DFT results

Compound; Symmetry; Method; Result
Co2 Ni1 Si1 Ta2; #12; r²SCAN; "density ρ 12.44 g/cm3; energy above the convex hull of competing phases 32 meV/atom; crystal binding energy relative to isolated atoms 6.21 eV/atom; total density of states (TDOS) at EF 0.77 per eV per atom"
K2 N3 Re1; #36; GGA-PBE; "density ρ 4.01 g/cm3; crystal binding energy relative to isolated atoms 4.56 eV/atom"
B6 Mg2 V1; #191; GGA-PBE; "density ρ 3.44 g/cm3; energy above the convex hull of competing phases 20 meV/atom; crystal binding energy relative to isolated atoms 5.41 eV/atom; total density of states (TDOS) at EF 0.27 per eV per atom"
Al2 Ca1 Pt1; #63; r²SCAN; "density ρ 6.01 g/cm3; energy above the convex hull of competing phases -35 meV/atom; crystal binding energy relative to isolated atoms 4.67 eV/atom; total density of states (TDOS) at EF 0.38 per eV per atom"
Ca2 Fe2 O8 Ru1; #5; r²SCAN; "density ρ 4.40 g/cm3; crystal binding energy relative to isolated atoms 5.28 eV/atom"
Cl1 Fe2 K3 O4; #21; GGA-PBE; "density ρ 2.36 g/cm3; energy above the convex hull of competing phases 207 meV/atom; crystal binding energy relative to isolated atoms 4.05 eV/atom; total density of states (TDOS) at EF 0.24 per eV per atom"
Be4 Mo1 V1; #186; r²SCAN; "density ρ 5.07 g/cm3; energy above the convex hull of competing phases -15 meV/atom; crystal binding energy relative to isolated atoms 4.56 eV/atom; total density of states (TDOS) at EF 0.34 per eV per atom"
Ba3 O1 Tl1; #221; GGA-PBE; "density ρ 6.22 g/cm3; energy above the convex hull of competing phases -6 meV/atom; crystal binding energy relative to isolated atoms 3.36 eV/atom; total density of states (TDOS) at EF 1.20 per eV per atom"